First-principles data

Q: What does r2SCAN give for Ac1 Br1 H2 O2 [P2_1/m]?
A: The energy of formation is -2.25 eV/atom.

Q: What does r2SCAN give for Ir6 Ti1 Zn5 [Cmmm]?
A: The energy of formation is -0.41 eV/atom.

Q: What does r2SCAN+rVV10 give for Br1 Cd1 Cu2 I3 [Cm]?
A: The energy of formation is -0.43 eV/atom.

Task: estimate the r2SCAN+rVV10 result for Br4 K1 Li1 Na2 [Cmcm].
Answer: energy of formation -1.81 eV/atom

Task: estimate the r2SCAN result for F7 Fr2 Hg2 [C2/m].
Answer: energy of formation -2.01 eV/atom

Q: What does r2SCAN+rVV10 give for C24H20O10S2 [P-1]?
A: The energy of formation is -0.33 eV/atom.

Task: estimate the r2SCAN result for Ce1 Cu2 Li1 P2 [P-3m1].
Answer: energy of formation -0.90 eV/atom

Q: What does r2SCAN+U give for Ba2UF8 [I4/mmm]?
A: The energy of formation is -4.10 eV/atom.